DFT results

compound	symmetry	case	functional	remark	result
Sr$_{3}$TiAl$_{2}$O$_{9}$	No. 164	-	PBEsol	-	average DOS within approximately ±0.4 eV of the Fermi level 0.561 states/eV per atom; polycrystalline shear modulus in the Voigt-Reuss-Hill approximation 98.73 GPa; E$_{Hill}$ 247.9 GPa; single-crystal elastic constant C11 301.2 GPa; single-crystal elastic constant C12 103.8 GPa; single-crystal elastic constant C13 101.6 GPa
ZrVB4	P6/mmm	1 + 1 superlattice	LDA (VWN)	-	average DOS within approximately ±0.4 eV of the Fermi level 0.333 states/eV per atom
AuCu$_{4}$InSn$_{2}$	No. 25	-	HSE06	doubtful: it relaxed to a cell whose proportions differ from the given one's by over 8%	average DOS within approximately ±0.4 eV of the Fermi level 0.299 states/eV per atom; highest phonon frequency at q = 0 for the cell used in the calculation 202.2 cm⁻¹
Pd$_{2}$InAl$_{2}$	No. 12	-	optPBE-vdW	-	average DOS within approximately ±0.4 eV of the Fermi level 0.292 states/eV per atom
Zr3N	P6322	-	HSE06	-	average DOS within approximately ±0.4 eV of the Fermi level 0.393 states/eV per atom
ZrPt$_{8}$	No. 139	-	r2SCAN	-	average DOS within approximately ±0.4 eV of the Fermi level 0.805 states/eV per atom
α-Sn	-	-	SOGGA	-	average DOS within approximately ±0.4 eV of the Fermi level 0.082 states/eV per atom
Na$_{2}$AgPoF	No. 123	-	LDA	-	average DOS within approximately ±0.4 eV of the Fermi level 0.104 states/eV per atom